- Sc₄BBrCl₄ (#12), (0 1 0) slab, d_slab = 5.3 Å: r2SCAN meta-GGA average DOS within approximately ±0.2 eV of the Fermi level 0.638 states/eV per atom
- Pd₅S₂ (#2), neutral palladium vacancy defect (3-fold site), supercell size: 28 atoms: GGA-PBEsol average DOS within approximately ±0.4 eV of the Fermi level 0.616 states/eV per atom